{"compound": "Ga5As3Te3", "space_group": "Cm", "system": "temperature: 300", "method": "r²SCAN+rVV10", "κ_L along c at 300 K (r2SCAN-BTE) [W/m-K]": 8.63}
{"compound": "Rb2In2As2O", "space_group": "C2/m", "method": "r²SCAN+rVV10", "net spin moment [Bohr magnetons per atom]": 0.0}
{"compound": "PdTc2Zr3", "space_group": "P-3m1", "method": "r²SCAN", "shear elastic modulus [GPa]": 67, "modulus of elasticity [GPa]": 179}
{"compound": "Ti2Se3S3", "space_group": "Pm", "method": "r²SCAN+rVV10", "bulk elastic modulus [GPa]": 39}
{"compound": "Er4GeTe3", "space_group": "Cmmm", "method": "r²SCAN", "theoretical density [g/cm³]": 8.49, "decomposition energy ΔE_d (compound minus competing phases) [meV atom⁻¹]": 6, "electronic DOS g(E_F) [per eV per atom]": 0.35}
{"compound": "Bi2BaO6", "space_group": "P-31m", "method": "HSE06", "computed band gap [eV]": 2.8, "lab value": "optical gap 2.6 eV (diffuse reflectance)"}
{"compound": "AuSeO3", "space_group": "P-1", "method": "r²SCAN+rVV10", "κ_L along a at 300 K (BTE, r2SCAN) [W/m-K]": 4.88, "lattice thermal conductivity along the b axis at 300 K (BTE, r2SCAN) [W/m-K]": 1.64, "κ_L along c at 300 K (r2SCAN-BTE) [W/m-K]": 3.30, "mean free path above which phonons carry half of the heat at 300 K (Boltzmann transport, r²SCAN) [nm]": 11.7, "isotopically pure average lattice thermal conductivity at 300 K (r2SCAN, BTE) [W/m-K]": 3.41, "four-phonon contribution to the total scattering rate of heat-carrying phonons at 300 K (BTE, r2SCAN) [%]": 13.0}
{"compound": "Co7Ge", "space_group": "Cmmm", "method": "r²SCAN", "shear elastic modulus [GPa]": 80, "modulus of elasticity [GPa]": 211}